- TaSi₂ [P6₂22], 0.2 at.% excess Si: RPBE + dilute-defect thermodynamics (remark: the same calculation in r2SCAN missed its lab check on diffusion in compounds; a lower path may exist) total effective activation energy (vacancy formation plus migration) for diffusion perpendicular to the c axis by Ta vacancies at 300 °C 4.98 eV, Q_eff ⊥ c (300 °C, Si antisite-vacancy pair, formation + migration) 4.67 eV, total effective activation energy for diffusion perpendicular to the c axis by vacancy pairs (divacancies) at 300 °C, formation plus migration 5.39 eV, effective activation energy for Ta interstitial-mediated diffusion in the basal plane at 300 °C (formation + migration) 9.08 eV
- CH₃CH₂CH₂ on the (0001) surface of ruthenium: rev-vdW-DF2 minimum adsorbate–surface C–Ru distance 2.31 Å, minimum adsorbate–surface H–Ru distance 1.92 Å, maximum C-C bond length within the adsorbate 1.53 Å, d_C–H of the adsorbed species 1.17 Å